Calculated properties

compound  space group  system  theory  remark  result  lab value
LiGe  I41/a  r2SCAN structure  HSE06 + Boltzmann transport with a constant relaxation time  the same calculation in r2SCAN missed its lab check on Hall coefficients for a constant mean free path; its Fermi surface is small, so slight doping could change this greatly; a component's sign depends on the scattering that is assumed  ordinary low-field Hall coefficient RH for B ∥ a at 295 K (negative for electrons) -130 ×10⁻¹⁰ m³/C; low-field ordinary Hall coeff. (295 K, B ∥ c, n-type negative) 18.2 ×10⁻¹⁰ m³/C; directionally averaged low-field Hall coefficient R0 at T = 295 K -80.5 ×10⁻¹⁰ m³/C  -
gallium zinc oxide (amorphous, 2 Ga per 1 Zn)  -  O atom (bonded to 2 Ga and 1 Zn; 3.98 Å from the defect) at interstitial H (charge +1; as a hydroxyl; nearest metals Zn at 2.3 Å, Ga at 2.4 Å, Zn at 2.6 Å, Zn at 2.8 Å and Ga at 3.1 Å)  HSE06 on r2SCAN geometries  such values missed their lab check; a learned potential made the glass  C_Q(¹⁷O) 5.75 MHz  -
4H-carborundum  -  Cᵢ, net spin moment: 0 μB for charge +2, 1 μB for charge +1  HSE06  such energies were too low in their lab check  vertical photoluminescence energy for electron capture at charge +2 1.61 eV; vertical electron photoionization energy of the defect in charge state +1 2.68 eV; vertical transition energy for radiative hole capture, initial charge state +1 0.46 eV; vertical absorption energy for exciting a valence band electron to the defect at charge +2 1.53 eV  -
VOF⁺ → F⁺ + VO in the gas phase  -  -  ωB97M-V//ωB97X-D3(BJ)  not checked against measurements  dissociation energy at 0 K 14.34 eV  -
Si dangling bond bonded to two C atoms and one N atom near the interface between nitrided SiO₂ and 4H-SiC(112̄0)  -  0.7 Å into the 4H-SiC from interface 2  HSE06  one site in one model  total spin magnetic moment (q = 0) 1 Bohr magnetons; nearest-neighbor distance of the Si atom, to N, charge state 0 1.78 Å; partial charge of the silicon atom from intrinsic atomic orbitals, charge state 0 0.86 e; largest local magnetic moment by Hirshfeld analysis, on Si, charge state 0 0.60 Bohr magnetons  -
gaseous Mo(vinyl)F5⁺  -  doublet, rearranged, cation of: pentafluoro(vinyl)molybdenum  ωB97X-D3(BJ)  -  Hirshfeld charge on Mo 1.20 e; least positive fluorine partial atomic charge (Hirshfeld) -0.13 e; maximum Hirshfeld partial charge among the F atoms -0.03 e; Hirshfeld spin population on the Mo atom 0.78; lowest integrated spin density on a single F atom (Hirshfeld partitioning) 0.01; highest Hirshfeld-partitioned spin population at a single F center 0.09  -
OH adsorbed on Mo(110) precovered with 1.7 PhEt per nm²  -  1.75 nm² cell, PhEt: ethylbenzene  RPBE//rev-vdW-DF2  the same calculation in rev-vdW-DF2 missed its lab check on clean surfaces; the search may have missed a lower arrangement of the layer; the clean surface's cell may differ in width  adsorption energy penalty vs. the clean surface (positive = weaker binding) 0.30 eV  -
the reaction cyclo[C(CH2CH2)CH(O)CHCHCHCH]* → cyclo[C(CHCH2)CH(O)CHCHCHCH]* + H* on Ru(10-15)  -  -  harmonic transition-state theory on RPBE//rev-vdW-DF2  -  log10(kf/s⁻¹) at 200 °C 8.5; log10(kf/s⁻¹) at 300 °C 9.3; log10(kf/s⁻¹) at 400 °C 9.9; lg(k_rev/s⁻¹) at 300 °C, site-normalised, unit coverages 1.6  -
pair of bare Mo(110) and, as its reference, amorphous HfO₂ with 6.7 OH/nm²  -  initial uptake of tetrakis(dimethylamido)hafnium after the inhibitor 3-hexyne (100 Pa; a full layer wherever it stays), under 10 Pa of precursor  transition-state theory on optB88-vdW//r2SCAN+rVV10 (no better than guessing on published processes)  r2SCAN+rVV10 missed its lab check on sticking probabilities; first steps on ideal surfaces, not a film's selectivity; one patch of a glass that a learned potential made; this approach missed its lab check on selectivity; uptake on Mo(110) is rough  lg of the substrate-to-substrate uptake rate ratio, Mo(110) divided by HfO₂, T = 150 °C -27.9; lg of the substrate-to-substrate uptake rate ratio, Mo(110) divided by HfO₂, T = 250 °C -24.5; lg of the substrate-to-substrate uptake rate ratio, Mo(110) divided by HfO₂, T = 350 °C -22.2  -
amorphous La2Si2O7  -  reaction La-O + HF → La-F + H-O of one molecule with one La-O bond, at one 2.45 Å bond picked as typical, with the attacked La bonded to 7 O, and the leaving O to 1 Si and 2 La at angles of 97° and 145° to the bond  r2SCAN+rVV10  a learned potential made the glass; the molecule falls apart with no barrier  calculated cell bandgap at the Γ point after the reaction 4.55 eV  -
Si (elemental silicon)  Fd3̄m, cubic  Ti interstitial at the 90° Shockley partial dislocation, Burgers vector 1/6⟨112⟩, line along ⟨110⟩, glide plane (111), core structure: glide set, with the double-period reconstruction, one defect per 15.4 Å of line  HSE06 on r2SCAN geometries  not checked against measurements  most stable charge state at the dislocation core with the Fermi level at mid-gap 1 e; most stable charge state in the bulk with the Fermi level at mid-gap 1 e; charge transition level ε(+2/+1) at the dislocation core, relative to the bulk VBM 0.17 eV; (+2/+1) transition level above the bulk valence band maximum for the defect in bulk material 0.14 eV; (+1/0) transition level above the bulk valence band maximum for the defect in bulk material 1.07 eV  -
Co (cobalt metal)  P6₃/mmc, hexagonal  relaxed [21̄1̄0] tensile loading at a fixed hydrostatic pressure of 4 GPa, with the pressurized crystal as the stress and strain reference  PBEsol  -  stiffness of the softest long-wavelength acoustic mode at a tensile strain of 7.5% 21.5 GPa  -
As dangling bond (backed by two Ga and one As) near the interface of Al2O3 on As-terminated GaAs(001)  -  1.2 Å into the GaAs from interface 1, the upper As-terminated (001) face of GaAs against Al2O3, total charge 0, reaction: As• + H2 → As-H + H  HSE06  one path at one site in one model; the dangling bond's spin starts on another atom; the released atom ends up bonded, not free; not checked against measurements  EIS relative to neutral DB + H₂(g) -0.13 eV; relative energy of the final state (zero: separated neutral dangling bond and H₂ gas molecule) 0.02 eV; ΔE_rxn (separated reactants → separated products) 1.67 eV  -
α-cristobalite SiO2(101) with 4.9 single silanols per nm²  -  O atom (in a molecule with no bond to the surface; bonded to C; accepting 2 H bonds from O) of intact adsorbed butanal, coverage 0.61 per nm²  r2SCAN ΔSCF on r2SCAN+rVV10 geometries  not checked against measurements; at best metastable, as a reacted form is lower  core-level O 1s binding-energy shift (relative to O bonded to C in gaseous butanal) 0.54 eV; initial-state part of the O 1s shift (relative to O bonded to C in gaseous butanal) 1.51 eV; final-state (screening) part of the O 1s shift (relative to O bonded to C in gaseous butanal) -0.97 eV  -
surface-bound MoI on silicon-terminated Mo₃Si(110)  -  -  rev-vdW-DF2  this method missed its lab check  formation energy relative to Mo(s), HI(g) and H₂(g) -0.97 eV  -
amorphous 2:1:1 indium-gallium-zinc oxide  -  O atom (bonded to 2 In and 1 Ga; 2.94 Å from the defect) at interstitial H (charge +1; as a hydroxyl; nearest metals Ga at 2.4 Å, In at 2.7 Å, In at 2.8 Å, Ga at 2.9 Å and Zn at 3.0 Å)  r2SCAN  such values missed their lab check; a learned potential made the glass  C_Q(¹⁷O) 5.12 MHz; electric-field-gradient (EFG) asymmetry η 0.63  -
AlN(0001) with 3/4 ML NH₂ and 1/4 ML NH₃ on the top-layer Al atoms  -  reaction Mo(cht)(CO)3 → Mo(cht)(CO)2* + CO (Mo(cht)(CO)3 = tricarbonyl(cycloheptatriene)molybdenum), in-plane cell area 1.00 nm²  r2SCAN+rVV10  this method missed its lab check on barriers; the polar slab has an unscreened field  activation barrier from the adsorbed state 1.76 eV; apparent activation energy relative to the separated reactants 1.03 eV  -
SiGe (F-43m) with Al replacing 3.7% of the Si atoms (8.7×10²⁰ cm⁻³)  -  chemically ordered alloy, periodic neutral impurities, r2SCAN lattice of the undoped host, spin-orbit coupling neglected  TASK on r2SCAN geometries  the same calculation in HSE06 missed its lab check  calculated doped-minus-undoped band gap difference using the host-like band edges -0.068 eV  -
NH₃ adsorbed on aminated monoclinic HfO₂ (001) with surface densities of 3.8 bridging NH₂ and 3.8 bridging OH per nm²  -  molecular adsorption, coverage 0.95 nm⁻²  RPA@PBEsol//r2SCAN+rVV10  not checked against measurements; the surface is metastable, as it has a lower form  binding energy to the surface (negative if bound) -0.84 eV  -
gaseous HfCl4(CO)  -  name: carbonyltetrachlorohafnium  ωB97M-V//ωB97X-D3(BJ)  not checked against measurements  vertical ionization potential 11.60 eV; adiabatic IE 10.63 eV; electron affinity at the fixed neutral geometry 0.89 eV; electron affinity E(optimized neutral) − E(optimized anion) 1.86 eV; first VDE of the corresponding monoanion 2.88 eV  -
an isolated pair of neutral P and K atoms  -  lowest electronic state found, relative to the separate atoms  scalar-relativistic LDA  not checked against measurements  interaction energy at a separation of 0.15 Å 10104.8 eV; interaction energy at a separation of 0.2 Å 5797.4 eV; interaction energy at a separation of 0.25 Å 3660.7 eV; interaction energy at a separation of 0.3 Å 2511.7 eV; interaction energy at a separation of 0.35 Å 1785.3 eV; interaction energy at a separation of 0.4 Å 1262.9 eV  -
gas-phase reaction BMe2(NiPr2) → BMe2 + NiPr2  -  -  a collision-limit estimate on ωB97M(2)//PBE0-D3(BJ)  not checked against measurements  upper bound on log10(k∞/s⁻¹) at 200 °C -34.6; upper bound on log10(k∞/s⁻¹) at 300 °C -24.9; upper bound on log10(k∞/s⁻¹) at 400 °C -18.1  -
amorphous TiO2  -  one He atom, at one cell's lowest site, centred 2.41 Å from the nearest atom of the undisturbed glass, closest contact He to O 2.46 Å  r2SCAN+rVV10  not checked against measurements; a learned potential made the glass  solution energy E_sol (gas-phase reference, negative = bound) 0.12 eV; ZPE correction to E_sol 0.05 eV  -
orthorhombic lanthanum scandium oxide  Pnma, orthorhombic  -  LDA  -  total (electronic + ionic) dielectric constant (at 0 K) 30  -
first transition state in the aqueous cleavage of the B-O bond of B(OH)2-OSi(OH)3 (a cluster model of borosilicate glass) by HCl  -  3 further explicit waters, etchant at 1 mol/L, its parts already together, associative path; at this point: B-Cl forms  B3LYP-D4/C-PCM  -  B(central)–O(leaving) bond length 1.386 Å; abs(ν_imag) 124 cm-1; length of the partially formed B-Cl bond 2.554 Å; angle of the bond being formed to the leaving-group bond 98 degrees  -
NbSi₂ (niobium disilicide)  P6₄22, hexagonal  (101̄0) facet, outer planes as cut: Si/Nb2/Si/Si2 at depths of 0.0/0.8/1.5/2.2 Å  optB88-vdW//rev-vdW-DF2  not checked against measurements  vacuum work function 4.5 eV  NbSi2 (P6222): work function 4.2 eV
fluorinated monoclinic ZrO2(-111), with 18.0 F per nm²  -  reaction Zr(Me2amd)* + F* + H(Me2amd)(g) → Zr(Me2amd)2* + HF(g) (Me2amd = N,N'-dimethylacetamidinate) at a top Zr atom (originally bonded to already come out onto the surface, 6.4 Å from its site, and has 6 F), in a rebuilt form of the surface, 1.33 nm² cell  rev-vdW-DF2//r2SCAN+rVV10  not checked against measurements; includes a rearrangement of the surface; the surface has many rebuilt forms, and lower ones may exist; the surface is metastable, as it has a lower form  ligand uptake energy (negative = exothermic) -0.14 eV  -
the gas-phase dissociative electron attachment e⁻ + Ir(MeCp)(cod) → Ir(cod) + MeCp⁻  -  cod: 1,5-cyclooctadiene  B2GP-PLYP-D3(BJ)//ωB97X-D3(BJ)  not checked against measurements  thermodynamic threshold (T = 0 K) 3.58 eV  -
gas-phase dissociative ionization e⁻ + iPr-fmd → (CH3)2CHNCHNC(CH3)2⁺ + H + 2 e⁻  -  parent molecule: the neutral radical of the N,N'-diisopropylformamidinato ligand  PBE0-D3(BJ)//ωB97X-D3(BJ)  not checked against measurements  thermodynamic threshold (T = 0 K) 9.34 eV  -
OH⁻ loss from Zr(OH)₃⁻ to form Zr(OH)₂ in the gas phase  -  -  ωB97M-V//ωB97X-D3(BJ)  not checked against measurements; a ground state's spin is unsure  dissociation energy at 0 K 4.26 eV  -
gaseous Zn(allyl)Cl  -  name: (allyl)chlorozinc  ωB97M-V without VV10//ωB97X-D3(BJ)  not checked against measurements  static electronic polarizability (αxx + αyy + αzz)/3 11.7 Å³  -
substitutional copper on an ruthenium site in a-Ru₅₀Ti₅₀  -  averaged over the different sites  PBEsol on r2SCAN geometries  the same calculation in r2SCAN missed its lab check; a learned potential made the glass; sites were chosen for an easy hop of the host's atom  Q − Q_self for the vacancy hop, with Ru as the self-diffusing atom (barrier difference less binding) -0.10 eV  -